DFT results

HSE06 predicts that the (100) surface plane of tetragonal Ir4CuGa3 in I4/mmm (10.6 Å film) (remark: doubtful: it includes the strain energy of another functional's geometry) has a surface energy of 2.00 J/m².
HISS gives the (110) surface plane of orthorhombic Sr2OTe in Cmcm (12.2 Å film) (remark: doubtful: it includes the strain energy of another functional's geometry) a surface energy of 0.66 J/m².
HSE06 gives the (001) surface plane of orthorhombic Ag2In in Cmcm (7.2 Å film) (remark: doubtful: it includes the strain energy of another functional's geometry) a surface energy of 0.62 J/m².
HSE12s predicts that the (001) surface plane of tetragonal PtCu2 in I4_1/amd (22.3 Å film) (remark: doubtful: it includes the strain energy of another functional's geometry) has a surface energy of 1.64 J/m².